Computed values

| Crystal | Space group | Case | experiment | Method | Remark | Static dielectric constant |
|---|---|---|---|---|---|---|
| RbCsSc2S4 | P-6m2 | - | - | DFT-r2SCAN | - | 13 |
| Ba2 O5 Y2 | C2/m, #12 | -4.5% [100] uniaxial strain, lateral dimensions fixed | - | DFT-r2SCAN | - | 15 |
| F6 Ga1 Nb1 | R-3, #148 | - | - | DFT-PBEsol | - | 13 |
| Ba1 Cl1 K1 Se1 | P4/mmm, #123 | - | - | DFT-PBEsol | - | 10 |
| Cd2 In1 O8 Sc3 | R-3m, #166 | -3.6% (0001) biaxial strain | - | DFT-PBEsol | - | 14 |
| B1 Cd2 Cl2 O3 Rb1 | R32, #155 | - | - | DFT-r2SCAN | - | 6 |
| Hf1 O8 Pb1 Si2 | I-4m2, #119 | - | - | DFT-PBEsol | - | 13 |
| Ba2 H2 S1 | P-3m1, #164 | at a pressure of 1.5 GPa | - | DFT-r2SCAN | - | 10 |
| H6 Na1 Ru1 Y1 | F-43m, #216 | biaxially strained by -2.4% in the (111) plane, cell otherwise fixed | - | DFT-PBEsol | - | 11 |
| orthorhombic InVO4 | - | +1.6% [100] uniaxial strain, lateral dimensions fixed | - | DFT-PBEsol | - | 10 |
| Mg3 S2 Te2 Zn1 | C2, #5 | - | - | DFT-PBEsol | - | 9 |
| Ba2 O6 Pd1 Zr1 | Fm-3m, #225 | - | - | DFT-PBEsol | doubtful | 24 |
| Au1 Li1 S1 | Cmcm, #63 | - | - | DFT (LDA) | - | 15 |
| C3 Si2 Ti1 | P3m1, #156 | - | - | DFT-PBEsol | doubtful | 17 |
| As1 B5 Bi2 P2 | C2, #5 | at a pressure of 5 GPa | - | DFT-PBEsol | - | 13 |
| t-LaNbO4 | - | +0.8% (001) biaxial strain | unstrained LaNbO4 (C2/c): static permittivity = 20 (ceramic, microwave frequency) | DFT-PBEsol | - | 18 |
| scheelite-type LuVO4 | - | -1.2% (110) biaxial strain | - | DFT-r2SCAN | - | 16 |
| MgSe | R3m | +2% uniaxial strain along [1-100] | - | DFT-r2SCAN | - | 7 |
| Ga1 K1 Mg2 S4 | I-42m, #121 | lattice fixed to that of Mg2AgGaS4 | - | DFT-r2SCAN | - | 6 |
| Ca1 Ga2 Se4 | Cccm, #66 | - | - | DFT-PBEsol | - | 13 |
| ordered In0.75Al0.25P | R3m, #160 | +0.75% [11-20]/[0001] shear strain | - | DFT-PBEsol | doubtful | 13 |
| K2 Li2 Sn1 Te4 | Fmm2, #42 | biaxially strained by +3.6% in the (001) plane, cell otherwise fixed | - | DFT-PBEsol | doubtful | 12 |
| Mg4 N6 Nb1 Ta1 | Cm, #8 | at a pressure of 7.5 GPa | - | DFT-PBEsol | - | 28 |
| As4 Cd1 Li4 Mg2 Zn1 | I-42m, #121 | - | - | DFT-PBEsol | doubtful | 16 |